First-principles data

Formula  Case  Method  Remark  Zn 1s BE shift (initial state only) vs. mean Zn BE of the defect-free film [eV]  Initial-state Zn 1s core-level shift (CLS) from the same atom's binding energy in the pristine structure [eV]
InGaZnO4 with an amorphous structure  Zn atom (bonded to 4 O; 2.44 Å from the defect) at interstitial H (charge -1; as a hydroxyl; nearest metals Zn at 2.4 Å, Ga at 2.5 Å, Ga at 2.7 Å, Zn at 2.9 Å and Zn at 2.9 Å)  r2SCAN  not checked against measurements; a learned potential made the glass; it may ionize in a larger cell; metals trap two of the electrons, and in HSE06 such forms are almost never as stable as charge +1; without the cell's charged background, about 0.2 eV higher per unit of positive charge; with the core hole its sign may differ  0.31  -0.13